{"compound": "Mo3WO12", "space_group": "P1", "system": "+1.5% biaxial strain in the (001) plane", "method": "DFT-r2SCAN", "static dielectric constant": 19.4}
{"compound": "CsHSe", "space_group": "P1̄, No. 2", "method": "DFT-r2SCAN", "V/N [Å3/atom]": 34.3}